We ran r²SCAN+D3(BJ) on C12H4Br4O2 in P21/c (at 6 GPa) and found that its lowest optical-branch frequency at the BZ center (negative for an imaginary mode) is 52.15 cm-1.
We ran LDA on tetragonal Cs3RbO2 (cesium rubidium oxide) in P-4m2 and found that its lowest optical-branch frequency at the BZ center (negative for an imaginary mode) is -28.01 cm-1.
We ran PBEsol on monoclinic intermetallic Nb3W2 in C2/m and found that its lowest optical-branch frequency at the BZ center (negative for an imaginary mode) is 119.6 cm-1.
We ran GAM on trigonal Sr5PbS6 (strontium lead sulfide) in P-31m and found that its lowest optical-branch frequency at the BZ center (negative for an imaginary mode) is 34.24 cm-1.
When cubic intermetallic WCd6 in Fm-3m is calculated with PBEsol, the lowest optical-branch frequency at the BZ center (negative for an imaginary mode) is 46.30 cm-1.
When CrCo2Ni9 in P4/mmm is calculated with MEAM (force field), the lowest optical-branch frequency at the BZ center (negative for an imaginary mode) is 108.9 cm-1.
We ran PBEsol+SOC on tetragonal intermetallic MgTaIr2 in P4/mmm and found that its lowest optical-branch frequency at the BZ center (negative for an imaginary mode) is 116.9 cm-1.
We ran SevenNet-0 (machine-learned potential) on NiV2Si2 in P4/mbm and found that its lowest optical-branch frequency at the BZ center (negative for an imaginary mode) is 127.6 cm-1.
We ran PBEsol on monoclinic Al2SSeTe in Cm and found that its lowest optical-branch frequency at the BZ center (negative for an imaginary mode) is 51.17 cm-1.
We ran PBEsol on orthorhombic Zr3HfO8 (zirconium hafnium oxide) in Pmm2 ([100]–[010] shear strain: +3%) and found that its lowest optical-branch frequency at the BZ center (negative for an imaginary mode) is 84.87 cm-1, its ε∞ (isotropic average) is 5.486 and its polarization-averaged long-wavelength refractive index is 2.342.
When Sn4PbSiN2 in P2/m is calculated with PBEsol, the lowest optical-branch frequency at the BZ center (negative for an imaginary mode) is -210.2 cm-1.
When orthorhombic TiVGe2Si2 in F222 is calculated with PET-OMat-S (machine-learned potential), the lowest optical-branch frequency at the BZ center (negative for an imaginary mode) is 120.3 cm-1.
When trigonal Sn3SeTe2 in P-3m1 (+1% strain along the [0001] axis, no transverse cell relaxation) is calculated with PBEsol, the lowest optical-branch frequency at the BZ center (negative for an imaginary mode) is 20.26 cm-1.
When KIn3As2Se2 in P-4m2 is calculated with SG4, the lowest optical-branch frequency at the BZ center (negative for an imaginary mode) is 25.53 cm-1.
When gray arsenic in R-3m ((0001) plane strained biaxially by -2.4%) is calculated with r²SCAN+D3(BJ), the lowest optical-branch frequency at the BZ center (negative for an imaginary mode) is 218.7 cm-1.
When cubic intermetallic MnFe7 in Im-3m is calculated with MEAM (force field), the lowest optical-branch frequency at the BZ center (negative for an imaginary mode) is 110.6 cm-1.
We ran PBEsol on trigonal CoRhAs2 (cobalt rhodium arsenide) in P-3m1 and found that its lowest optical-branch frequency at the BZ center (negative for an imaginary mode) is 99.03 cm-1.
We ran PBEsol on trigonal NaMgSbI6 in P312 and found that its lowest optical-branch frequency at the BZ center (negative for an imaginary mode) is 24.53 cm-1, its ε∞ (isotropic average) is 5.404, its polarization-averaged long-wavelength refractive index is 2.325 and its ne − no is -0.191.
When cubic MnRuRhGe (manganese ruthenium rhodium germanide) in F-43m is calculated with PBEsol, the lowest optical-branch frequency at the BZ center (negative for an imaginary mode) is 192.0 cm-1.
When hcp copper ((0001) plane strained biaxially by +3%) is calculated with MACE-MPA-0 (machine-learned potential), the lowest optical-branch frequency at the BZ center (negative for an imaginary mode) is 113.5 cm-1.
When tetragonal Pb2Mo2NO5 in P4/mmm is calculated with MACE-MPA-0 (machine-learned potential), the lowest optical-branch frequency at the BZ center (negative for an imaginary mode) is -81.40 cm-1.
We ran PET-OMat-S (machine-learned potential) on Fe2Pt4SeS3 in Cm and found that its lowest optical-branch frequency at the BZ center (negative for an imaginary mode) is -33.33 cm-1.
We ran MACE-MPA-0 (machine-learned potential) on monoclinic Y2Si2S7 in C2/m and found that its lowest optical-branch frequency at the BZ center (negative for an imaginary mode) is -150.4 cm-1.
We ran MEAM (force field) on cubic intermetallic CuZr in Pm-3m (+1.5% uniaxial deformation along [111]) and found that its lowest optical-branch frequency at the BZ center (negative for an imaginary mode) is 171.4 cm-1.
When Ca3Fe2O4Cl2 in I4/mmm is calculated with PET-OMat-S (machine-learned potential), the lowest optical-branch frequency at the BZ center (negative for an imaginary mode) is 64.57 cm-1.
When orthorhombic C2H3P in Cmc21 is calculated with PET-OMat-S+D3(BJ) (machine-learned potential) (remark: doubtful: it relaxed to a cell whose proportions differ from the given one's by over 8%), the lowest optical-branch frequency at the BZ center (negative for an imaginary mode) is 65.21 cm-1.
When VMo8 in I4/mmm is calculated with LDA, the lowest optical-branch frequency at the BZ center (negative for an imaginary mode) is 149.4 cm-1.
When rhombohedral intermetallic MnFe3Ga4 in R3 is calculated with PET-OMat-S (machine-learned potential), the lowest optical-branch frequency at the BZ center (negative for an imaginary mode) is 79.17 cm-1.
When monoclinic LaCu2BiS4 (lanthanum copper bismuth sulfide) in P2/m is calculated with MACE-MPA-0 (machine-learned potential), the lowest optical-branch frequency at the BZ center (negative for an imaginary mode) is -62.65 cm-1.
When tetragonal intermetallic Pd4Ag2ZnCd in P4/mmm is calculated with HSE06, the lowest optical-branch frequency at the BZ center (negative for an imaginary mode) is 68.64 cm-1.
We ran PET-MAD-S 1.6 (machine-learned potential) on tetragonal K3AlF6 (potassium hexafluoroaluminate) in I4/mmm and found that its lowest optical-branch frequency at the BZ center (negative for an imaginary mode) is -134.2 cm-1.
When trigonal BaMoV2O8 (barium molybdenum vanadium oxide) in P-3m1 is calculated with PBEsol (remark: doubtful: the result may have an error that comes from the set-up or the analysis), the lowest optical-branch frequency at the BZ center (negative for an imaginary mode) is -285.8 cm-1.